Q: What does r²SCAN give for monoclinic Hf3Zr3Pt4 [Pm]?
A: The average Bader charge of Hf is 1.35 e, the average Bader charge of Zr is 1.55 e and the average Bader charge of Pt is -2.17 e.

Task: estimate the r²SCAN result for triclinic SnP4O11 [P-1].
Answer: average Bader charge of Sn 1.64 e, average Bader charge of P 3.87 e and average Bader charge of O -1.56 e

Q: What does r²SCAN give for orthorhombic Sc2MgCo2 [Immm]?
A: The average Bader charge of Sc is 1.41 e, the average Bader charge of Mg is 1.40 e and the average Bader charge of Co is -2.11 e.

Q: What does r²SCAN give for tetragonal Mn2Co2NiRhGa2 [P-4m2]?
A: The average Bader charge of Mn is 0.64 e, the average Bader charge of Co is -0.22 e, the average Bader charge of Ni is -0.50 e, the average Bader charge of Rh is -0.94 e and the average Bader charge of Ga is 0.29 e.

Q: What does r²SCAN give for monoclinic NaGaMo2O8 [C2/c]?
A: The average Bader charge of Na is 0.91 e, the average Bader charge of Ga is 2.10 e, the average Bader charge of Mo is 2.75 e and the average Bader charge of O is -1.06 e.

Q: What does r2SCAN+rVV10 give for monoclinic Rb3Sr2NpSe6 [C2/m]?
A: The average Bader charge of Rb is 0.79 e, the average Bader charge of Sr is 1.50 e, the average Bader charge of Np is 1.93 e and the average Bader charge of Se is -1.22 e.

Q: What does r²SCAN give for Y2MgIr4Sn3 [P-4m2]?
A: The average Bader charge of Y is 1.84 e, the average Bader charge of Mg is 1.57 e, the average Bader charge of Ir is -1.57 e and the average Bader charge of Sn is 0.34 e.

Q: What does r²SCAN give for tetragonal PaC2 (protactinium dicarbide) [I4/mmm]?
A: The average Bader charge of Pa is 2.19 e and the average Bader charge of C is -1.09 e.